DFT results

a 6-atom Ir nanocluster on the clean (10-10) face of wurtzite-type ZnO (unreacted on the surface) was studied in rev-vdW-DF2 (remark: the same calculation in r2SCAN+rVV10 missed its lab check; a larger cell may hold a lower, longer shape; rests on an intact structure that is metastable against reacting with the surface; the flat form isn't level), where its energy of the heaped or upright form less the flat-lying form equals 0.04 eV.